{"compound": "tetragonal Ca1 La2 Mg1", "space_group": "P4/mmm", "system": "(110) slab, 8.5 Å thick layer", "method": "MVS", "work function [eV]": 2.85}
{"compound": "In1 Pt2 Sc1", "system": "thin film exposing the (110) face, ~9 Å thick, outermost In replaced by Mg", "method": "DFT (r2SCAN)", "work function [eV]": 4.03}